DFT results

At the HSE06 level, ScCd3 (P63/mmc) (r2SCAN structure) shows a ⟨v_F⟩ of 6.87 ×10⁵ m/s.
According to ωB97M-V//ωB97X-D3(BJ), gaseous GaMe(NHMe) (name: methyl(methylamido)gallium) (remark: not checked against measurements) has a vertical ionization energy of 7.34 eV, an AIE of 6.14 eV, an EA_v of 0.72 eV, an adiabatic electron affinity E_ea of 1.22 eV and a vertical detachment energy (VDE) of the anion of 1.53 eV.
According to r²SCAN+rVV10, a free-standing (001) film of 6 cation layers cut from tetragonal (P42/nmc) HfO2 (indexed on a 3.6 × 3.6 × 5.2 Å cell, with 2 × (O added as a peroxide) on each face per 25 Å² cell) (remark: not checked against measurements; only metastable; rough) has a singlet-to-triplet excitation energy of 3.4 eV.
According to LAK + Landauer transport, the silicon-containing [11̄0] symmetric tilt boundary Σ11(332) in bcc molybdenum (substituting for Mo, 4.3 solute atoms per nm²) (remark: the same calculation in r2SCAN missed its lab check on pure metals' clean boundaries; the solute changed the boundary's structure; may not be converged) has an increase in resistance-area product over the clean boundary of 0.118 fΩ m², an area-normalized resistance of 1.08 fΩ m², a mean electron reflectivity of 55.4 % and a ballistic Landauer conductance per unit area of 0.5155 ×10¹⁵ S/m².
According to r²SCAN-D4/SMD//B3LYP-D4 with 12 explicit outer waters, the aqueous equilibrium C6H22N4⁴⁺ ⇌ C6H21N4³⁺ + H⁺ (ligand, in any protonation state: triethylenetetramine) (remark: the method's mean absolute error on like measurements is 2.0 log units) has a pKa value at 25 °C of 3.1.
According to rev-vdW-DF2, the (103) surface of Al3Ti (I4/mmm) (outer planes as cut: Ti/Al/Al/Al at depths of 0.0/0.6/1.1/1.7 Å, axes: 3.8 × 3.8 × 8.6 Å) (remark: not checked against measurements) has a surface energy σ (at mid-range chemical potentials) of 2.63 J m-2, a surface energy σ (Al-poor limit) of 2.50 J m-2 and a surface energy σ (Al-rich limit) of 2.76 J m-2.
At the r²SCAN+rVV10 level, RuO4 adsorbed on a full inhibitor layer of iodoethane (bound by EtI → C2H4* + I* + ½ H2; 2.5 per nm²) on clean Ru(0001) (1.57 nm² cell) (remark: the inhibitors move aside, over an unknown barrier) shows a d_min(O_molecule–Ru_surface) of 1.94 Å, a precursor Ru height above the top non-hydrogen atom of the undisturbed layer of 0.6 Å and a net Bader charge of the adsorbed molecule of -1.43 e.
According to TASK, an O vacancy close to the o-Hf₀.₅Zr₀.₅O₂(100)/a-SiO₂ heterointerface (5.7 Å into the amorphous SiO2 from interface 1, at a site bonded to 2 Si) (remark: one site in one model; includes a wider rearrangement of the stack; not converged with the cell's size; the same calculation in HSE06 missed its lab check) has a U_eff (q = +1) of 0.38 eV.
At the PBE0-D3(BJ)//ωB97X-D3(BJ) level, the CH₂BrCH₂ + H channel of gas-phase C₂H₅Br dissociation (parent molecule: bromoethane) (remark: not checked against measurements) shows an energy required to break the bond at T = 0 K of 4.06 eV.
According to r2SCAN, TaN (P6̄m2, hexagonal) (WC-type structure, under a constant hydrostatic tension of 2 GPa, in tension along [2-1-10], other stresses relaxed, stress and strain counted from the hydrostatic state) (remark: not checked against measurements) has a tensile σ_ideal (first true-stress peak) of 66.1 GPa and an engineering strain corresponding to the ideal tensile strength of 25 %.
According to r²SCAN+rVV10, one Cl2 molecule in hydrogen-containing amorphous carbon (36 at.% H, cell formula C₉₆H₅₄) (at one cell's lowest site, centred 1.66 Å from the nearest atom of the undisturbed glass, closest contact Cl to H 1.93 Å) (remark: not checked against measurements; the glass is a bond-switching model; for the intact gas, which may also react with the glass) has an incorporation energy E_inc (free-gas reference, negative means bound) of 4.22 eV and a ΔZPE of dissolution of 0.07 eV.
At the a collision-limit estimate on ωB97M-V//PBE0-D3(BJ) level, the gas-phase reaction [Ba(NEt2)2]2 → 2 Ba(NEt2)2 (remark: not checked against measurements) shows a log10 of an upper bound on the high-pressure rate constant in s⁻¹ at 200 °C of -0.9, a log10 of an upper bound on the high-pressure rate constant in s⁻¹ at 300 °C of 3.0 and a log10 of an upper bound on the high-pressure rate constant in s⁻¹ at 400 °C of 5.8.
At the HSE06 level, an N vacancy with added F near the interface of SiO2 on the polar faces of GaN (1.3 Å into the GaN from interface 1, the Ga face, (0001), of GaN against SiO2) (remark: one site in one model; its depth differs with its charge) shows a total spin magnetic moment (q = +1) of 1 Bohr magnetons, a closest-neighbor bond length of the F atom, to Ga, charge state +1 of 2.002 Å, a q_IAO(F), charge state +1 of -0.46 e and a peak single-atom spin from Hirshfeld population analysis, on Ga, in the +1 charge state of 0.55 Bohr magnetons.
According to transition-state theory on HSE06-D3(BJ)//r²SCAN+rVV10, the reaction N-H* + MoOCl4 → N-MoOCl3* + HCl on AlN(0001), with NH2 on three in four of the top Al atoms and NH3 on the rest (1.00 nm² cell, gas at 10 Pa) (remark: r2SCAN+rVV10 missed its lab check on sticking probabilities; other bonds change too; the polar slab has an unscreened field) has a log10 γ (γ = reaction probability per collision) at 250 °C of -4.5.
According to ωB97M-V//r²SCAN+rVV10, the reaction Ru(CO)3(tmm·H)* + H2 → Ru(CO)2(tmm·H)(H2)* + CO on OH-terminated a-TiO₂ (4.1 groups/nm²) following O–H* + Ru(tmm)(CO)₃(g) → O–Ru(CO)₃(tmm·H)* (1.46 nm² cell) (remark: not checked against measurements; one patch of a glass that a learned potential made) has a reaction energy with the products still adsorbed, referenced to the separated reactants of 0.59 eV, a reaction energy from the separated reactants to the separated products of 0.78 eV and a byproduct desorption energy, E_des of 0.20 eV.
At the RPBE//rev-vdW-DF2 level, Rh₂Al₅ (P6₃/mmc, hexagonal) (remark: not checked against measurements) shows a Δ_fG at T = 200 °C within the harmonic approximation of -0.712 eV per atom, a Δ_fG at T = 300 °C within the harmonic approximation of -0.709 eV per atom and a Δ_fG at T = 400 °C within the harmonic approximation of -0.706 eV per atom.